We ran transition-state theory with Eckart tunneling on ωB97M-V//ωB97X-D3(BJ) on the gas-phase reaction MoCl5 + SiH3OH → Mo(OSiH3)Cl4 + HCl (second reactant: a molecular model of a lone silanol, in its smallest model; surface modeled: silica) (remark: not checked against measurements) and found that its log10 per-collision reaction probability (HPL, 100 °C) is -6.9, its log10 per-collision reaction probability (HPL, 200 °C) is -6.7, its log10 per-collision reaction probability (HPL, 300 °C) is -6.5 and its log10 per-collision reaction probability (HPL, 400 °C) is -6.4.

We ran transition-state theory with Eckart tunneling on ωB97M-V//ωB97X-D3(BJ) on the addition reaction Ta((CH₃)₃CN)(N(CH₃)₂)3(g) + SiH₄(g) → Ta((CH₃)₃CNH)(N(CH₃)₂)3(SiH₃)(g) (remark: not checked against measurements; may be far slower at low pressure) and found that its log10 per-collision reaction probability (HPL, 100 °C) is -20.7, its log10 per-collision reaction probability (HPL, 200 °C) is -17.3, its log10 per-collision reaction probability (HPL, 300 °C) is -15.0 and its log10 per-collision reaction probability (HPL, 400 °C) is -13.3.

When the gas-phase ligand exchange Cu(acac)2 + Si2H6 → CuH(acac) + CH3C(O)CHC(CH3)OSiH2SiH3 (acac: acetylacetonate) is calculated with transition-state theory with Eckart tunneling on ωB97M-V//ωB97X-D3(BJ) (remark: not checked against measurements; a lower saddle may exist), the log10 per-collision reaction probability (HPL, 100 °C) is -17.0, the log10 per-collision reaction probability (HPL, 200 °C) is -14.6, the log10 per-collision reaction probability (HPL, 300 °C) is -13.0 and the log10 per-collision reaction probability (HPL, 400 °C) is -11.9.

When the gas-phase insertion CuI + SiF2 → Cu(SiF2I) is calculated with transition-state theory with Eckart tunneling on ωB97M-V//ωB97X-D3(BJ) (remark: this method missed its lab check on rates; in ωB97M-V at 300 °C it's limited by collisions, so only an upper bound; part of the path wasn't followed, so the barrier may be higher; overstated, as the saddle lies below the reactants; may be far slower at low pressure), the log10 per-collision reaction probability (HPL, 100 °C) is 0.0, the log10 per-collision reaction probability (HPL, 200 °C) is 0.0, the log10 per-collision reaction probability (HPL, 300 °C) is 0.0 and the log10 per-collision reaction probability (HPL, 400 °C) is 0.0.

When the gas-phase oxidative addition Pt(PF3)3 + CH4 → PtH(CH3)(PF3)3 is calculated with transition-state theory with Eckart tunneling on ωB97M-V//ωB97X-D3(BJ) (remark: this method missed its lab check on rates; may be far slower at low pressure), the log10 per-collision reaction probability (HPL, 100 °C) is -21.7, the log10 per-collision reaction probability (HPL, 200 °C) is -18.0, the log10 per-collision reaction probability (HPL, 300 °C) is -15.5 and the log10 per-collision reaction probability (HPL, 400 °C) is -13.7.

We ran transition-state theory with Eckart tunneling on ωB97M-V//ωB97X-D3(BJ) on the gas-phase silylation Ti(CH3CH(CH3)O)4 + SiH4 → Ti(CH3CH(CH3)O)3(SiH3) + CH3CH(CH3)OH (remark: not checked against measurements) and found that its log10 per-collision reaction probability (HPL, 100 °C) is -26.6, its log10 per-collision reaction probability (HPL, 200 °C) is -21.9, its log10 per-collision reaction probability (HPL, 300 °C) is -18.8 and its log10 per-collision reaction probability (HPL, 400 °C) is -16.5.

When the gas-phase oxygen transfer MoCp2 + N2O → MoOCp2 + N2 is calculated with transition-state theory with Eckart tunneling on ωB97M-V//ωB97X-D3(BJ) (remark: this method missed its lab check on rates; spin-contaminated; needs a change of spin, so may be far slower; another path, which needs no crossing of spins, may set the rate; overstated, as the saddle lies below the reactants; a far lower saddle may exist), the base-10 logarithm of the high-pressure-limit probability of reaction per collision on the singlet potential energy surface at 100 °C is -0.8, the base-10 logarithm of the high-pressure-limit probability of reaction per collision on the singlet potential energy surface at 200 °C is -1.6, the base-10 logarithm of the high-pressure-limit probability of reaction per collision on the singlet potential energy surface at 300 °C is -2.2 and the base-10 logarithm of the high-pressure-limit probability of reaction per collision on the singlet potential energy surface at 400 °C is -2.5.

We ran transition-state theory with Eckart tunneling on ωB97M-V//ωB97X-D3(BJ) on the gas-phase protolysis In(CH3)3 + HBr → In(CH3)2Br + CH4 (remark: this method missed its lab check on rates) and found that its log10 per-collision reaction probability (HPL, 100 °C) is -5.2, its log10 per-collision reaction probability (HPL, 200 °C) is -5.0, its log10 per-collision reaction probability (HPL, 300 °C) is -4.8 and its log10 per-collision reaction probability (HPL, 400 °C) is -4.6.

When the gas-phase ligand transfer SiH₂I₂ + Si(CH₃)₃N(CH₃)₂ → SiHI₂N(CH₃)₂ + SiH(CH₃)₃ is calculated with transition-state theory with Eckart tunneling on ωB97M-V//ωB97X-D3(BJ) (remark: not checked against measurements), the log10 per-collision reaction probability (HPL, 100 °C) is -20.7, the log10 per-collision reaction probability (HPL, 200 °C) is -17.9, the log10 per-collision reaction probability (HPL, 300 °C) is -16.1 and the log10 per-collision reaction probability (HPL, 400 °C) is -14.8.

We ran transition-state theory with Eckart tunneling on ωB97M-V//ωB97X-D3(BJ) on the ligand redistribution Co(CH₂CHCH₂)(CO)₃(g) + SiCl₄(g) → CoCl(CO)₃(g) + SiCl₃CH₂CHCH₂(g) (remark: not checked against measurements; needs a change of spin, so may be far slower; another path, which needs no crossing of spins, may set the rate) and found that its log10 of the per-collision reaction probability at 100 °C for the triplet pathway in the high-pressure limit is -22.1, its log10 of the per-collision reaction probability at 200 °C for the triplet pathway in the high-pressure limit is -18.3, its log10 of the per-collision reaction probability at 300 °C for the triplet pathway in the high-pressure limit is -15.7 and its log10 of the per-collision reaction probability at 400 °C for the triplet pathway in the high-pressure limit is -14.0.

We ran transition-state theory with Eckart tunneling on ωB97M-V//ωB97X-D3(BJ) on the gas-phase protolysis SiH(N(CH3)2)(NH2)2 + NH3 → Si(N(CH3)2)(NH2)3 + H2 (remark: this method missed its lab check on rates) and found that its log10 per-collision reaction probability (HPL, 100 °C) is -25.0, its log10 per-collision reaction probability (HPL, 200 °C) is -20.9, its log10 per-collision reaction probability (HPL, 300 °C) is -18.2 and its log10 per-collision reaction probability (HPL, 400 °C) is -16.3.

We ran transition-state theory with Eckart tunneling on ωB97M-V//ωB97X-D3(BJ) on the gas-phase reaction of the precursor Rh(C₂H₄)(acac) with the co-reactant CH₄, giving RhH(C₂H₄)(acac)(CH₃) by oxidative addition (acac: acetylacetonate) (remark: this method missed its lab check on rates; overstated, as the saddle lies below the reactants; may be far slower at low pressure) and found that its log10 per-collision reaction probability (HPL, 100 °C) is -4.0, its log10 per-collision reaction probability (HPL, 200 °C) is -4.0, its log10 per-collision reaction probability (HPL, 300 °C) is -4.0 and its log10 per-collision reaction probability (HPL, 400 °C) is -4.0.

We ran transition-state theory with Eckart tunneling on ωB97M-V//ωB97X-D3(BJ) on the gas-phase abstraction reaction of O atoms with Zn(C₂H₅)₂ to give Zn(C₂H₄)(C₂H₅) and OH (remark: in ωB97M-V at 300 °C it's limited by collisions, so only an upper bound; overstated, as the saddle lies below the reactants; the pair may be trapped as a complex) and found that its log10 per-collision reaction probability (HPL, 100 °C) is 0.0, its log10 per-collision reaction probability (HPL, 200 °C) is 0.0, its log10 per-collision reaction probability (HPL, 300 °C) is 0.0 and its log10 per-collision reaction probability (HPL, 400 °C) is 0.0.

We ran transition-state theory with Eckart tunneling on ωB97M-V//ωB97X-D3(BJ) on the gas-phase protolysis SiHCl3 + CH3C(O)OH → SiCl3OC(CH3)(O) + H2 (remark: this method missed its lab check on rates) and found that its log10 per-collision reaction probability (HPL, 100 °C) is -17.0, its log10 per-collision reaction probability (HPL, 200 °C) is -14.7, its log10 per-collision reaction probability (HPL, 300 °C) is -13.2 and its log10 per-collision reaction probability (HPL, 400 °C) is -12.1.

When the gas-phase silylation WO2Cl2 + SiHCl3 → WO2(SiCl3)Cl + HCl is calculated with transition-state theory with Eckart tunneling on ωB97M-V//ωB97X-D3(BJ) (remark: not checked against measurements), the log10 per-collision reaction probability (HPL, 100 °C) is -31.3, the log10 per-collision reaction probability (HPL, 200 °C) is -25.8, the log10 per-collision reaction probability (HPL, 300 °C) is -22.2 and the log10 per-collision reaction probability (HPL, 400 °C) is -19.6.

We ran transition-state theory with Eckart tunneling on ωB97M-V//ωB97X-D3(BJ) on the ligand redistribution RuH₃(O)F(g) + SiH₄(g) → RuH₄(O)(g) + SiH₃F(g) (remark: not checked against measurements; a species has a lower, rearranged form) and found that its log10 per-collision reaction probability (HPL, 100 °C) is -7.1, its log10 per-collision reaction probability (HPL, 200 °C) is -6.4, its log10 per-collision reaction probability (HPL, 300 °C) is -6.0 and its log10 per-collision reaction probability (HPL, 400 °C) is -5.7.